Calculated properties

We ran LDA+U on ZnO (zinc oxide) (+2% strain applied along the [0001] axis) (remark: doubtful) and found that its uniaxial stress, positive in tension is 3.286 GPa.